Ni$_2$Pd$_2$GeSi$_3$ (Pm, No. 6) by DFT-PBEsol -> Ni-site bond length averaged over the 10 nearest neighbours 2.539 Å
Mn2BiP2 (P63/mmc) by DFT (LDA) (remark: doubtful: it includes the strain energy of another functional's geometry) -> formation energy from the elements 0.14 eV per atom